Simulation summary

According to rev-vdW-DF2, Al(N(CH3)2)2(EtCp) adsorbed on Al/Co-terminated CoAl(110) has a shortest interfacial Al–Co bond, adsorbate Al to surface Co of 2.44 angstrom, a shortest Al(adsorbate)–Al(surface) bond length of 2.62 angstrom, a shortest interfacial C–Co bond, adsorbate C to surface Co of 2.05 angstrom, a shortest interfacial C–Al bond, adsorbate C to surface Al of 2.30 angstrom, a shortest interfacial N–Co bond, adsorbate N to surface Co of 2.13 angstrom and a maximum C-C bond length within the adsorbate of 1.53 angstrom.